## molybdenum phosphide (space group P3m1, no. 156), neutral P monovacancy (VP), supercell size: 36 atoms
LDA results
DOS near E<sub>F</sub> (about ±0.4 eV): 0.521 states/eV per atom

## rutile-type IrO₂, bismuth replacing iridium, 1/8 substitution
GGA-PBEsol results
DOS near E<sub>F</sub> (about ±0.4 eV): 0.500 states/eV per atom

## Nb6BiSb (space group Pm-3), neutral Bi vacancy, 32-atom cell
r²SCAN results
DOS near E<sub>F</sub> (about ±0.4 eV): 0.786 states/eV per atom

## delta-NbNi<sub>3</sub>, Nb-site Ta (TaNb), substituted fraction x = 1/8
r²SCAN results
DOS near E<sub>F</sub> (about ±0.4 eV): 0.614 states/eV per atom

## titanium aluminum carbide 312 MAX phase, Ti-site Nb (NbTi) (3-fold site), 16.7% Nb substitution
GGA-PBEsol results
DOS near E<sub>F</sub> (about ±0.4 eV): 0.340 states/eV per atom

## AgFe (space group P4/mmm, no. 123)
GGA-PBEsol results
DOS near E<sub>F</sub> (about ±0.4 eV): 0.910 states/eV per atom
spin polarization near E<sub>F</sub>: -66.89 %
max. atomic spin moment m<sub>s</sub>: 2.799 μB
Drude ħω_p (rms average over x, y and z): 6.745 eV
unscreened plasma energy in the basal plane: 6.712 eV
bare c-axis plasma frequency ω<sub>p</sub>,c: 6.811 eV

## Si2CGe (space group P3m1), S substituting for C, 1 in 9
PBE+D3(BJ) results
DOS near E<sub>F</sub> (about ±0.4 eV): 0.181 states/eV per atom

## Al<sub>2</sub>C<sub>4</sub>Mo<sub>3</sub>Ti<sub>3</sub> (space group P3m1, no. 156), neutral Ti monovacancy (VTi) (site 1 of 3), supercell size: 48 atoms
GGA-PBE results
DOS near E<sub>F</sub> (about ±0.4 eV): 0.466 states/eV per atom

## Al<sub>8</sub>Co<sub>4</sub>Ni<sub>2</sub>PtRh (space group I4/mmm, no. 139)
LAK results
DOS near E<sub>F</sub> (about ±0.4 eV): 0.313 states/eV per atom
spin polarization near E<sub>F</sub>: 12.68 %
max. atomic spin moment m<sub>s</sub>: 1.044 μB

## SnSiGe2 (space group P3m1)
revPBE results
DOS near E<sub>F</sub> (about ±0.4 eV): 0.070 states/eV per atom

## Al<sub>7</sub>CoTi<sub>4</sub> (space group Pmmm, no. 47), Al-site Zn (ZnAl) (site 2 of 5), 14.3% Zn substitution
r²SCAN results
remark: not the ground state
DOS near E<sub>F</sub> (about ±0.4 eV): 0.518 states/eV per atom
spin polarization near E<sub>F</sub>: -10.36 %
total magnetic moment per cell: 1.974 μB
max. atomic spin moment m<sub>s</sub>: 1.653 μB

## β-cobalt, Fe substitutional (FeCo), substituted fraction x = 1/27
GGA-PBEsol results
DOS near E<sub>F</sub> (about ±0.4 eV): 1.115 states/eV per atom
spin polarization near E<sub>F</sub>: -60.41 %
total magnetic moment per cell: 45.12 μB
max. atomic spin moment m<sub>s</sub>: 2.546 μB

## C15 V<sub>2</sub>Zr (space group Fd-3m, no. 227), neutral vanadium antisite on the Zr site, supercell size: 24 atoms
rSCAN results
remark: doubtful
DOS near E<sub>F</sub> (about ±0.4 eV): 1.697 states/eV per atom

## Hf<sub>2</sub>S<sub>2</sub>SeTe (space group Pm, no. 6), neutral Te monovacancy (VTe), supercell size: 24 atoms
SCAN results
DOS near E<sub>F</sub> (about ±0.4 eV): 0.354 states/eV per atom

## barium pernitride (space group C2/c, no. 15)
LAK results
DOS near E<sub>F</sub> (about ±0.4 eV): 0.512 states/eV per atom

## Hf3S2Se2Te2, sheet
GGA-PBEsol results
DOS near E<sub>F</sub> (about ±0.4 eV): 0.156 states/eV per atom

## AsCdCo (space group P4/nmm, no. 129), neutral interstitial As (As<sub>i</sub>), supercell size: 24 atoms
optB88-vdW results
DOS near E<sub>F</sub> (about ±0.4 eV): 0.604 states/eV per atom
spin polarization near E<sub>F</sub>: -1.46 %
total magnetic moment per cell: 0.471 μB
max. atomic spin moment m<sub>s</sub>: 0.079 μB

## ordered Zr<sub>0.25</sub>Ti<sub>0.75</sub>Si (space group Pm, no. 6), Si-site Al (AlSi) (site 1 of 4), 12.5% Al substitution
LDA results
DOS near E<sub>F</sub> (about ±0.4 eV): 0.423 states/eV per atom

## TaNbCN (space group R3m), W substituting for Nb, 1 in 7
GGA-PBE results
DOS near E<sub>F</sub> (about ±0.4 eV): 0.292 states/eV per atom

## BNaPt<sub>3</sub> (space group P6/mmm, no. 191), Pt-site Pd (PdPt), substituted fraction x = 1/18
AM05 results
DOS near E<sub>F</sub> (about ±0.4 eV): 0.289 states/eV per atom

## Fe<sub>3</sub>HfMn<sub>3</sub>Si<sub>6</sub> (space group P2, no. 3)
GGA-PBEsol results
remark: not the ground state
DOS near E<sub>F</sub> (about ±0.4 eV): 0.694 states/eV per atom
spin polarization near E<sub>F</sub>: -16.72 %
max. atomic spin moment m<sub>s</sub>: 1.486 μB

## Co3NiSi8 (space group Pmmm), neutral Co vacancy (site 2 of 2), 24-atom cell
r²SCAN results
DOS near E<sub>F</sub> (about ±0.4 eV): 0.224 states/eV per atom

## Sn2GeSi (space group P3m1), neutral Sn vacancy (site 3 of 4), 32-atom cell
GGA-PBEsol results
DOS near E<sub>F</sub> (about ±0.4 eV): 0.286 states/eV per atom

## Au<sub>4</sub>Ru (space group R-3m, no. 166), biaxially strained by +1.5% in the (0001) plane ({111} in cubic notation)
WC results
DOS near E<sub>F</sub> (about ±0.4 eV): 0.721 states/eV per atom
spin polarization near E<sub>F</sub>: -1.60 %
max. atomic spin moment m<sub>s</sub>: 0.785 μB